Computed values

When In replacing Sb in rhombohedral Sb2Te3 (No. 166) is calculated with HSE (remark: this charge state isn't settled), the nearest-neighbour In–Te distance, charge state 0 is 2.94 Å, the In displacement from the ideal lattice site, charge state 0 is 0.03 Å, the nearest-neighbour In–Te distance, charge state -2 is 3.07 Å and the In displacement from the ideal lattice site, charge state -2 is 0.05 Å. We ran r2SCAN+rVV10 on In replacing Mo in hexagonal MoTe2 and found that its nearest-neighbour In–Te distance, charge state +1 is 2.84 Å, its In displacement from the ideal lattice site, charge state +1 is 0.30 Å, its nearest-neighbour In–Te distance, charge state -2 is 2.85 Å and its In displacement from the ideal lattice site, charge state -2 is 0.12 Å.